DFT results

* W<sub>2</sub>MoS<sub>3</sub>Se<sub>3</sub>, ultrathin sheet, uniaxial ΔL/L<sub>0</sub> = +1.2% along the in-plane direction orthogonal to a shortest lattice vector: PBEsol (remark: doubtful) conduction band minimum below the vacuum level 3.7 eV
* Sn<sub>3</sub>ZnO<sub>4</sub>, ultrathin sheet: PBEsol (remark: doubtful) conduction band minimum below the vacuum level 2.8 eV
* stannous oxide, ultrathin sheet, in-plane strain: -1.6%, biaxial: PBE+D3 conduction band minimum below the vacuum level 2.9 eV
* TiSn2Se6, sheet, +3% uniaxial strain along a shortest lattice vector: HSE06 conduction band minimum below the vacuum level 5.5 eV